First-principles data

formula & case & theory & remark & binding energy E$_{b}$ of the gallium 2p3/2 level with respect to the vacuum level of the surface without adsorbates (calibrated to one measured line) [eV] \\
\hline
clean (10$\bar{1}$0) surface of GaN & surface Ga atom (bonded to 3 N, and to C of the adsorbate; 0.1 Å above the adsorbate-free surface's top heavy atom) beside intact adsorbed C2H4, coverage 1.01 per nm² & r²SCAN ΔSCF on r²SCAN+rVV10 geometries & its lab check passed, but had no case like this; its calibration, in a metal, may not carry over & 1121.64 \\